Crystal, Space group, System, Method, Remark, Result
bare A face of GaAs(111) reconstructed with 2×2 periodicity, -, "reaction Al(CH3)3(g) → Al(CH3)2* + CH3* (dissociative adsorption; Al(CH3)2 goes to the As atom and CH3 to the Ga atom) at two bonded surface atoms (bare Ga and bare As), cell cross-section 1.66 nm² parallel to the surface", r²SCAN+rVV10, this method missed its lab check on barriers, activation barrier (from the adsorbed state) 0.14 eV; transition-state energy (relative to the separated reactants) -0.75 eV; reverse barrier 0.58 eV; overall barrier (largest rise from any state to a later one) 0.14 eV
anatase TiO2, -, "point defect Cu_Ti, total magnetic moment 4 μB for q = +1 and 3 μB for q = 0", HISS, "the same atoms are lower as another defect; a real capture probably passes through an excited state; the host also self-traps holes; such barriers missed their lab check, and real ones can be far lower", classical capture barrier from the configuration-coordinate curves (hole capture at charge 0) 0.00 eV; Marcus capture barrier (hole capture at charge 0) 0.00 eV
single Zn atom adsorbed on monolayer 1T-ZrS2, -, -, r²SCAN+rVV10, this method missed its lab check on metal adatoms; may depend on the cell and k-mesh, adsorption energy from the free atom (negative if bound) -0.371 eV
diamond cubic Si, -, "Au_Si-Cr_i associate, energetically preferred configuration in each charge state", r2SCAN, -, "relaxation volume (charge -1, Fermi level at the valence band top) 8.9 Å³; relaxation volume (charge -1, Fermi level at the conduction band bottom) 11.7 Å³; slope of the formation energy with tensile biaxial strain in the (001) plane (charge -1, Fermi level at the valence band top, minimum over orientations) -108 meV/%; slope of the formation energy with tensile biaxial strain in the (001) plane (charge -1, Fermi level at the valence band top, maximum over orientations) -48 meV/%; slope of the formation energy with tensile strain under uniaxial stress along [110] (charge -1, Fermi level at the valence band top, minimum over orientations) -55 meV/%; slope of the formation energy with tensile strain under uniaxial stress along [110] (charge -1, Fermi level at the valence band top, maximum over orientations) 2 meV/%"
4H-SiC, P63mc, "Ga on Si's site next to vanadium (V, which isn't a vacancy) on Si's site, 4H polytype, charge -1, spin 1/2, on the hexagonal site of Si and the quasi-cubic site of Si, about Cs symmetry, nucleus: Si with 4 C at 1.85 to 1.90 Å, 3.11 Å from the atom with the most spin, mean of 2 alike", HSE06, -, net spin on the atom (in its Voronoi cell) 0.008 electrons; net s spin on the atom (in its PAW sphere) 0.003 electrons; net p spin on the atom (in its PAW sphere) 0.004 electrons
the reaction cyclo[CH(CH3)CH2CH2CH2CH2]* → cyclo[C(CH3)CH2CH2CH2CH2]* + H* on Si-terminated HfSi(210) (axes b < c < a), -, -, rev-vdW-DF2, not checked against measurements, reaction energy (each species adsorbed separately) 0.52 eV
diffusion of the interstitial C along the coherent interface of C54 TiSi2(001) with O-terminated α-quartz SiO2(0001), -, "matched at 1:1 surface cells, rotated by 0.1°, SiO2 strained by -2.9% and -3.4%, with a the shortest axis and c the longest", PBEsol, the same calculation in r2SCAN missed its lab check; an idealized interface, segregation energy from the same defect in bulk TiSi2 (negative if bound) -1.73 eV
amorphous InZnO_x (In/Zn = 1/2), -, "O atom (bonded to 3 In and 1 Zn; 3.94 Å from the defect) at an O vacancy holding one H (charge +1; as H on metal; the missing O was bonded to 4 Zn; nearest metals Zn at 1.9 Å, Zn at 1.9 Å, Zn at 2.0 Å, Zn at 2.5 Å and Zn at 3.5 Å)", LAK on r²SCAN geometries, such values missed their lab check; a learned potential made the glass, quadrupole coupling C_Q of ¹⁷O -1.79 MHz
C-type (bixbyite) In2O3(111) without adsorbates, -, "F atom (bonded to Mo, and to In of the surface; one of 2 alike) of intact adsorbed MoF6, coverage 0.56 × 10¹⁴ cm⁻²", r²SCAN on r²SCAN+rVV10 geometries, "partly dissociated, with a bond stretched by over 18%; at best metastable, as a reacted form is lower; a bond of the surface opens", "Bader charge of F (ground state) -0.73 e; Bader charge of F (with the core hole, counting its charge) -0.03 e; adsorbate's gain of Bader electrons with the core hole (which overstates the charge transfer) 0.21; range of the initial-state F 1s shifts over the like atoms (highest less lowest) 0.29 eV"
(110) surface of molybdenum with a 2×1 superstructure of oxygen in threefold hollows at half-monolayer coverage, -, "C atom (in C13H17HfO; bonded to 3 C and Hf; one of 2 alike) of reacted Hf(MeCp)2Me(OMe) (split into C13H17HfO (on Mo and O) and CH3 (on Mo)), coverage 0.55 × 10¹⁴ cm⁻²", r²SCAN ΔSCF on r²SCAN+rVV10 geometries, "its lab check passed, but had no case like this; other products may be lower", "core-level C 1s binding energy (from the Fermi level, calibrated to one measured line) 284.97 eV"
Si dangling bond (backed by two C and one N) with an added F near the nitrided SiO2/4H-SiC(11-20) interface, -, site 0.7 Å into 4H-SiC from slab interface 1, r2SCAN, one site in one model; shallow levels aren't counted; a lower structure may be missing, stable charge across the gap of 4H-SiC 0.00 e
cubic Y2O3, "Ia-3, no. 206", "Al_Y-N_O associate, charge +2, spin 1/2, on the Y site with 6 O at a mean 2.28 Å, about C1 symmetry, nucleus: N with 1 O at 1.39 Å, 1 Al at 1.92 Å and 1 Y at 2.39 Å, part of the defect and with the most spin", HSE06, -, net p spin on the atom (in its PAW sphere) 0.504 electrons
cubic BN (F-43m) with Sn on 1.56% of the B sites (1.3×10²¹ cm⁻³), -, "periodic array of neutral dopants, at the undoped r2SCAN lattice, no spin-orbit coupling", HSE06 on r²SCAN geometries, not checked against measurements, shift of the valence band edge on doping (aligned at the host's cores) -0.023 eV; spectral weight kept by the valence band edge 97 %; share of the valence band edge on Sn 1.0 %; shift of the conduction band edge on doping (aligned at the host's cores) -0.167 eV; spectral weight kept by the conduction band edge 98 %; share of the conduction band edge on Sn 7.9 %
"perovskite BaTiO3:Ga,Ta (1 Ga_Ti + 1 Ta_Ti per 8 f.u.)", -, "most stable configuration found, fully relaxed cell, monoclinic Cm, pseudocubic a ≤ b ≤ c, monodomain, constant strain, T = 0 K", LDA, "the same calculation in r2SCAN+rVV10 missed its lab check; the cell is polar, so this may be a frozen ferroelectric's response", lowest principal static permittivity 53.3; middle principal static permittivity 95.5; highest principal static permittivity 102
excess Nb atom in non-crystalline Hf41Si11N48, -, "atom relaxed after insertion at the largest voids, unweighted mean over sites", r2SCAN, not checked against measurements; a learned potential made the glass, solution energy (against bulk Nb) 0.84 eV
amorphous GaZnO_x (Ga/Zn = 2/1), -, "O atom (bonded to 2 Ga and 1 Zn; 1.60 Å from the defect) at an O vacancy (charge 0; the missing O was bonded to 3 Ga; nearest metals Ga at 1.4 Å, Ga at 2.2 Å, Ga at 2.8 Å, Zn at 3.3 Å and Ga at 3.3 Å)", r2SCAN, not checked against measurements; a learned potential made the glass; with the core hole its sign may differ, initial-state O 1s binding-energy shift (relative to its element's mean in the defect-free film) -0.32 eV; initial-state O 1s binding-energy shift (relative to the same atom without the defect) -0.34 eV
monoclinic ZrO2, -, "Hf_Zr-O_i associate, charge -1, spin 1/2, about C1 symmetry, nucleus: Hf with 7 O at 2.05 to 2.26 Å, part of the defect, 3.23 Å from the atom with the most spin", r²SCAN on HSE06 geometries, this charge is never the stable one; the isotropic part lacks core polarization, isotropic ¹⁷⁷Hf hyperfine coupling a -11.1 MHz; axial ¹⁷⁷Hf hyperfine coupling b (A∥ = a + 2b) -0.38 MHz
zinc-blende ZnS, "F-43m, no. 216", point defect Cl_i, HSE06, a lower state may be missing; this method missed its lab check, highest stable charge 1 e; lowest stable charge -1 e
wurtzite AlN, P63mc, "Be on Al's site next to Ti on Al's site, charge +1, spin 1/2, about Cs symmetry, nucleus: Ti with 4 N at 1.91 Å, part of the defect, 5.0 Å from the atom with the most spin", PBEsol on HSE06 geometries, not checked against measurements, quadrupole coupling eQVzz/h of ⁴⁷Ti 11.9 MHz
reaction Ni(CH3CH(CH2)CH3)Cl* → Ni(CH3C(CH2)CH3)Cl* + H* on Al-terminated Ni2Al3(10-11), -, -, RPBE//rev-vdW-DF2, "the barrier may be too low, as DFT didn't follow the whole path", activation barrier from the adsorbed reactant 0.38 eV
bare (110)-oriented tungsten surface, -, "N atom (in C8H24N4Ta; bonded to 2 C and Ta, and to W of the surface; one of 3 alike) of reacted Ta(NMe2)5 (split into C8H24N4Ta (on W) and C2H6N (on W)), coverage 0.88 × 10¹⁴ cm⁻²", PBEsol ΔSCF on r²SCAN+rVV10 geometries, not checked against measurements; other products may be lower, "core-level N 1s binding-energy shift (relative to N bonded to 2 C and Ta in gaseous Ta(NMe2)5, a mean over 5 such atoms, after adding the adsorbate-free surface's work function) 0.64 eV"
O-vacancy defect in a-In-Ga-Zn-O of metal composition In:Ga:Zn = 1:2:1 (atomic), -, "number of atoms: 171, sample index: 8", r²SCAN + transition-state theory, a learned potential made the glass; not checked against measurements; corrected for the glass's own relaxation, "log10 of the defect's diffusivity in cm²/s (charge +2, at 100 °C) -20.8; log10 of the defect's diffusivity in cm²/s (charge +2, at 200 °C) -16.7; log10 of the defect's diffusivity in cm²/s (charge +2, at 300 °C) -14.0; log10 of the defect's diffusivity in cm²/s (charge +2, at 400 °C) -12.1"
a shorted capacitor of polar (Pca21) ZrO2 (001) on Ti-ended TiN(111) and under Mo(110), -, "8 cation planes thick, rock-salt TiN and bcc Mo strained to fit the film, abrupt single-domain model, polarization counted from cubic fluorite, polarized toward the top interface, at the interface that the polarization points away from", r²SCAN+rVV10, not checked against measurements, areal density of contacts from the film's O to the electrode's Ti 22.5 per nm²; shortest length of contacts from the film's O to the electrode's Ti 2.08 Å; mean length of contacts from the film's O to the electrode's Ti 2.15 Å; areal density of contacts from the film's Zr to the electrode's Ti 25.0 per nm²; shortest length of contacts from the film's Zr to the electrode's Ti 2.94 Å; mean length of contacts from the film's Zr to the electrode's Ti 3.46 Å
H-free a-SiO_xC_y with 9 at.% C (cell composition Si42C10O64), -, "reaction Si-C + HBr → Si-Br + H-C of one molecule with one Si-C bond, r(Si–C) = 1.97 Å, one bond chosen for a low product energy, attacked SiO_3C_1, leaving CSi_4, angles to the bond 100°, 110°, 111°", transition-state theory on r²SCAN+rVV10, not checked against measurements; the glass is a bond-switching model; other bonds change too; the highest of 2 saddles; a higher saddle may lie on the way; no tunnelling or back reaction, "log10 of the prefactor in s⁻¹ (including the zero-point term, 900 °C) 11.2"